Computed values

Crystal, System, Functional, Remark, "Mean energy over all O sites, relative to the most stable form found (charge +2, each only locally relaxed) [eV]", "Standard deviation of the energy over all O sites (charge +2, each only locally relaxed) [eV]"
oxygen vacancy (V_O) in low-density amorphous InGaZnO4 (ρ = 5.24 g/cm³), "168-atom supercell, sample 4", r²SCAN, a learned potential made the glass; not checked against measurements, 2.00, 0.94